Computed values

S on C's site with added H near the interface of SiO2 on 4H-SiC(11-20), 2.2 Å into the 4H-SiC from interface 1 | TASK (remark: one site in one model; the same calculation in HSE06 missed its lab check) | thermodynamic charge-state transition energy (+1/-1) measured from the valence band top of 4H-SiC 2.62 eV
C dangling bond with three Si neighbors and an added F atom near the 4H-SiC(0001)/Al2O3 interface, 1.0 Å into the 4H-SiC from interface 2, the C face, (000-1), of 4H-SiC against Al2O3 | DFT-r2SCAN (remark: one site in one model; a lower structure may be missing; the passivant doesn't stay bonded at the defect; the defect moves or rebonds away from this site; its depth differs with its charge; the same calculation in HSE06 missed its lab check) | thermodynamic charge-state transition energy (0/-1) measured from the valence band top of 4H-SiC 0.32 eV